Simulation summary

| compound | symmetry | functional | remark | energy of formation [eV per atom] |
|---|---|---|---|---|
| LiPd2Sn | Fm-3m | RPBE | - | -0.62 |
| Nb5MoC3B3 | P3m1 | PBEsol | doubtful: it includes the strain energy of another functional's geometry | -0.48 |
| TaRuO4 | Cmmm | PBEsol | - | -2.00 |
| tetragonal InNiSi | I4mm, no. 107 | PBE | doubtful: it includes the strain energy of another functional's geometry | 0.05 |
| CsKH6HfO6 | R3 | PBEsol | doubtful: it relaxed to a cell whose proportions differ from the given one's by over 8% | -1.73 |
| rhombohedral ordered NaTa0.5Nb0.5O3 | R3, no. 146 | RPBE | - | -2.52 |
| monoclinic VTi2HfS8 | P2/m, no. 10 | PBEsol | - | -1.19 |
| cubic Zr2CO | Fd-3m, no. 227 | LDA | - | -2.05 |
| hexagonal CuCo | P63/mmc, no. 194 | LDA | doubtful: it includes the strain energy of another functional's geometry | 0.18 |
| AuHgSn8 | C222 | PBEsol | doubtful: it includes the strain energy of another functional's geometry | -0.04 |
| Ba3ZrSn2O9 | P4/mmm | PBE | - | -2.47 |
| BaHfInGe2 | Cmmm | PET-OMAD-S (machine-learned potential) | - | -0.38 |